Calculated properties

Calculations on Ru4ScSi3 (I4/mmm, tetragonal) with r²SCAN yield an atomic volume of 13 Å3/atom. With r²SCAN, we obtain for RbPd2Ge2 (I4/mmm) an atomic volume of 24 Å3/atom.